orthorhombic Sc$_{5}$BiSe$_{4}$ in Immm, neutral $\mathrm{V_{Se}}$ center (site 2 of 2), 30-atom host supercell, chemical potentials taken from the elemental phases by HSE06 (remark: doubtful: it includes the strain energy of another functional's geometry) → formation energy 4.12 eV
monoclinic HfZr$_{2}$TiSe$_{8}$ in C2/m by HSE06+D3 → density 5.592 g/cm³, mean distance to the nearest neighbour 2.609 Å, lattice constant a 12.86 Å, lattice constant b 7.421 Å, lattice constant c 7.750 Å, β of the conventional cell 123.3 °